Formula	System	Method	Remark	¹⁷O NMR quadrupolar coupling parameter C_Q [MHz]
low-density a-InGaZnO4 model with ρ = 5.24 g·cm⁻³	O atom (bonded to 2 In and 1 Zn; 3.71 Å from the defect) at an O vacancy (charge 0; the missing O was bonded to 1 Ga and 2 Zn; nearest metals Ga at 1.4 Å, Zn at 1.6 Å, Zn at 2.4 Å, Zn at 3.2 Å and In at 3.5 Å)	LAK on r2SCAN geometries	such values missed their lab check; a learned potential made the glass	4.52